Simulation summary

formula	symmetry	functional	magnetic moment [μB per atom]
Fe₂Ge₄HKO₁₂	C2/m	r2SCAN+U	0.00